First-principles data

| Formula | System | Theory | Remark | Bond length Cl-Ir (to the surface) [Å] | Height above the adsorbate-free surface's top heavy atom [Å] |
|---|---|---|---|---|---|
| Ir(111), with a quarter layer of O in fcc hollows (2×2) | Cl atom (bonded to Ir of the surface) of reacted SOCl2 (split into ClOS (on Ir and O) and Cl (on Ir)), coverage 0.98 per nm² | r2SCAN+rVV10 | other products may be lower | 2.39 | 1.1 |